Calculated properties

| Crystal | Symmetry | Case | Theory | Remark | γ_surf [J/m2] |
|---|---|---|---|---|---|
| LaO3 | Cmcm | (001) surface, 10.4 Å film | HISS | doubtful: it includes the strain energy of another functional's geometry | 0.63 |
| HfV6Sn6 | P6/mmm | (10-11) surface, 8.3 Å thick layer | optB88-vdW | doubtful: it includes the strain energy of another functional's geometry | 1.23 |
| In3BiTe | P21/m | (010) surface, 4.7 Å thick layer | PET-MAD-S 1.6 (machine-learned potential) | - | 0.19 |
| Na2PtS2 | Immm | (010) surface, 9.9 Å thick layer | PET-OMat-S+D3(BJ) (machine-learned potential) | - | 0.77 |